Within DFT (PBEsol), WCo2Pt (I-4m2) (spins alternating (001) planes) is found to have a total magnetic moment per atom of 0.33 Bohr magnetons per atom. Within HSE06+BSE, C<sub>6</sub>H<sub>12</sub>N<sub>2</sub>O<sub>8</sub> (P-1, triclinic) (pressure: 2 GPa) is found to have an E<sub>b</sub> (lowest direct exciton) of 3.312 eV. PbCdSnTe<sub>3</sub> (P3m1, trigonal) was studied in PET-OMAD-S (machine-learned potential), where its average volume per atom equals 30.3 Å3/atom. Within vdW-DF-C09, IrNi<sub>3</sub> (C2/m, monoclinic) is found to have an average volume per atom of 11.4 Å3/atom. ReNiSn (P-43m, cubic) (pressure: 15 GPa) was studied in DFT (PBEsol), where its average volume per atom equals 15.3 Å3/atom. Ba<sub>3</sub>CaHf<sub>2</sub>O<sub>8</sub> (P-3m1, trigonal) was studied in DFT (PBEsol), where its average volume per atom equals 17.7 Å3/atom. Within PET-OMat-S (machine-learned potential), CoTeBr (P3m1, trigonal) (remark: doubtful: it includes the strain energy of another functional's geometry) is found to have a formation enthalpy of -0.33 eV per atom. Within DFT (PBEsol), Li<sub>2</sub>PtF<sub>6</sub> (lithium hexafluoroplatinate(IV)) (Fm-3m, cubic) is found to have an effective mass of electrons of 1.32 mₑ. Within DFT (PBEsol), Ti<sub>5</sub>WMn<sub>4</sub> (P4/mmm, tetragonal) is found to have a calculated band gap of 0.00 eV. Mn2P (I4/mcm) was studied in MACE-MPA-0 (machine-learned potential), where its formation enthalpy equals -0.36 eV per atom. Within HSE06 hybrid DFT, UNi<sub>6</sub>Ge<sub>6</sub> (P6/mmm, hexagonal) is found to have a calculated band gap of 0.00 eV. Within DFT (PBEsol), CdNi<sub>5</sub> (Cmmm, orthorhombic) (remark: without LO-TO splitting) is found to have a maximum zone-center phonon frequency (no LO-TO splitting) of 272 1/cm. MoNiAg2Al6 (Amm2) (at 9 GPa) was studied in r2SCAN meta-GGA, where its average volume per atom equals 14.0 Å3/atom. Within PET-MAD-S 1.6 (machine-learned potential), MgLi<sub>2</sub>SiTe<sub>4</sub> (I-42m, tetragonal) is found to have an arithmetic mean of the Voigt and Reuss shear moduli of 12.84 GPa, an E<sub>Hill</sub> of 33.48 GPa, a C<sub>11</sub> of 41.75 GPa, a C<sub>12</sub> of 26.97 GPa, a C<sub>13</sub> of 20.60 GPa and a C<sub>33</sub> of 37.13 GPa. Within r2SCAN meta-GGA, Au<sub>2</sub>CuSn<sub>4</sub> (R-3m, rhombohedral) (constrained to the Au<sub>2</sub>AgSn<sub>4</sub> lattice) is found to have a density of states N(E) averaged over approximately E<sub>F</sub> ± 0.2 eV of 0.406 states/eV per atom. HfZr<sub>2</sub>TiO<sub>8</sub> (C222, orthorhombic) (ε<sub>biax</sub> = +3% in the (010) plane) was studied in DFT-LDA, where its strain-induced change in total energy equals 20.75 meV atom⁻¹ and its mean in-plane stress σ<sub>∥</sub> (positive = tensile) equals 8.411 GPa.